Calculated properties

Al₂SiO (I4̄2d, no. 122)
functional: TASK
average DOS within approximately ±0.2 eV of the Fermi level: 0.045 states/eV per atom

delafossite PdCoO₂ (R3̄m, no. 166), +1.2% shear, axes [112̄0] and [0001]
functional: OFR2
average DOS within approximately ±0.2 eV of the Fermi level: 0.163 states/eV per atom
mean carrier speed at the Fermi energy: 5.192 10⁵ m/s